Calculated properties

Compound  Symmetry  Theory  Theoretical band gap [eV]
Ti3FePd12  P-6m2  r2SCAN  0.00
VAs3O9  Cc  HSE06  3.38
SrAlH4I  C2/m  r2SCAN  3.89
TlAgAuS2  P2/c  r2SCAN  0.00
YScCTe  P63mc  HSE06  0.00
Li6HgI8  Fm-3m  HSE06  1.87
Cu3FeS4  I-42m  HSE06  0.00
Sc3CF3  R-3  HSE06  0.00
gamma-Ir2Zn11  -  r2SCAN  0.00
Rb2CuAuH6  I4/mmm  HSE06  2.55
C7H6FNO  P21/c  r2SCAN+rVV10  3.90
BaCaF4  I41/amd  HSE06  8.74
TlSr4Fe2O9  Fmm2  HSE06  0.00
Na3Mg2F7  I4/mmm  HSE06  8.21
Hg3CdTe4  Pmn21  HSE06  0.38
Ni8Rh2Sn  C2/m  HSE06  0.00